crystal, space group, functional, remark, result
La4YAu2Bi, P212121, r2SCAN+rVV10, the magnetic order is undecided, largest atomic magnetic moment 0.09 Bohr magnetons; magnetisation μ0M 0.04 T; absolute value of the spin polarization at EF 2 %
LaNi2, P6/mmm, DFT-r2SCAN, -, largest atomic magnetic moment 0.42 Bohr magnetons; magnetisation μ0M 0.00 T; absolute value of the spin polarization at EF 0.00 %; magnetic energy difference ΔE = E_other − EFM (lowest-energy other order) -6 meV per magnetic atom
MnOs2, "Cmcm, no. 63", DFT-r2SCAN, -, largest atomic magnetic moment 2.91 Bohr magnetons; magnetisation μ0M 0.00 T; absolute value of the spin polarization at EF 0.00 %; magnetic energy difference ΔE = E_other − EFM (lowest-energy other order) -172 meV per magnetic atom
MoZn4In7Sn4Sb15Br, "P1, no. 1", r2SCAN+rVV10, the magnetic order is undecided, largest atomic magnetic moment 2.12 Bohr magnetons; magnetisation μ0M 0.03 T; magnetic energy difference ΔE = E_other − EFM (lowest-energy other order) 0.0 meV per magnetic atom